First-principles data

crystal & space group & case & functional & remark & result & experiment \\
\hline
Fe$_3$InSn$_2$ & P6/mmm & at 12 GPa & PBEsol & - & volume change -7.676 % & - \\
Al2ZrO5 & Cmcm & - & HSE06 & - & volume per atom 11.1 Å^3/atom & - \\
Ga$_2$AsBi & I$\bar{4}$2d & at 3 GPa & r2SCAN & - & a 5.921 Å; unit cell dimension c 11.73 Å; volumetric mass density 6.841 g/cm3; nearest-neighbor distance averaged over all atoms 2.501 Å; shortest Ga–X distance (X in the first shell) 2.440 Å; longest Ga–X distance (X = first-shell neighbor) 2.682 Å & - \\
NpSn$_3$ & P4/mmm & - & HSE06 & - & calculated VBM–CBM gap 0.00 eV & NpSn3 (phase not stated): band gap 0 eV (metallic, no gap) \\
MgHg$_4$Zn$_3$S$_8$ & P3m1 & - & PBEsol & - & volume per atom 22.7 Å^3/atom & - \\
C$_2$H$_9$N$_{11}$O$_8$ & C2/c & at 2 GPa & r2SCAN+rVV10 & doubtful & effective mass of electrons 5.20 mₑ & - \\
VCr$_2$Mn$_3$ & P4/mmm & +3.38% [001]/[110] shear strain & r2SCAN & - & nearest-neighbor distance averaged over all atoms 2.393 Å; shortest Mn–X distance (X in the first shell) 2.386 Å; longest Mn–X distance (X = first-shell neighbor) 2.496 Å & - \\
Zn2GeO4 & R-3 & -3% uniaxial strain along [0001], other dimensions held & rigid-ion Morse (force field) & - & E$_{strain}$ 8.337 meV per atom; uniaxial stress (tension positive) -6.841 GPa & - \\
MoTlBr$_6$ & Fm$\bar{3}$m & - & r2SCAN & - & magnetic moment per atom 0.12 μB per atom & - \\
In3Ga3AsN5 & Pm & - & r2SCAN & - & effective mass of electrons 0.08 mₑ & - \\
La$_3$Ni$_2$N$_6$ & I4/mmm & - & PET-MAD-S 1.6 (machine-learned potential) & not the ground state & frequency of the lowest Γ-point optical mode (negative values denote imaginary frequencies) 84.66 cm-1 & - \\
Co4Pd3Ni3 & P3m1 & +2% uniaxial strain along [11-20] & r2SCAN & - & density of states within about 0.2 eV of the Fermi energy 1.016 states/eV per atom; spin polarization ratio near the Fermi energy -72.10 %; largest single-site spin moment (m$_{max}$) 2.068 Bohr magnetons & - \\
Li4CdN2 & C2/m & - & PBEsol & doubtful: it relaxed to a cell whose proportions differ from the given one's by over 8% & effective mass of electrons 0.62 mₑ & - \\
CrSbBi & C2/m & - & MACE-MPA-0 (machine-learned potential) & doubtful: it includes the strain energy of another functional's geometry & E$_f$ 0.17 eV per atom & - \\
YCrRh$_6$ & P4/mmm & - & PBEsol & - & K$_0$ 223 GPa & - \\
Cs$_2$LiIrO$_6$ & Fm$\bar{3}$m & - & PBEsol & - & volume per atom 14.9 Å^3/atom & - \\
LaCuO$_3$ & Ama2 & - & HSE06 & - & calculated VBM–CBM gap 2.38 eV & - \\
Ca$_2$Pb (dicalcium plumbide) & Pnma & - & PBEsol & doubtful: it relaxed to a cell whose proportions differ from the given one's by over 8% & E$_f$ -0.61 eV per atom & formation enthalpy -212 kJ/mol (298 K) \\
SbSeCl & P6$_3$mc & - & GW (G0W0@PBE) & - & calculated E$_g$ (direct) 1.586 eV & - \\
SrTaSbO6 & P312 & - & r2SCAN & - & E$_f$ -2.68 eV per atom & - \\
Tl$_2$ZnF$_4$ & I4/mmm & - & LDA & doubtful: it includes the strain energy of another functional's geometry & E$_f$ -2.28 eV per atom & - \\
NaCdAsO$_4$ & I$\bar{4}$ & same cell size and shape as NaZnAsO$_4$ & r2SCAN & doubtful & hole effective mass (harmonic mean over directions) 2.535 mₑ & - \\
pyrite iridium oxide & - & - & LDA+SOC & - & density of states within about 0.4 eV of the Fermi energy 0.590 states/eV per atom & - \\
Zr$_3$AlN & Cmcm & biaxial ε$_∥$ = -0.8%, (010) plane & HSE06 & - & volume per atom 17.2 Å^3/atom & - \\